{"formula": "ordered ZnSe0.75S0.25", "sg": "P-43m", "xc": "PBE", "energy relative to the composition-weighted average of ZnSe and ZnS in their F-43m forms [meV per atom]": 7.224}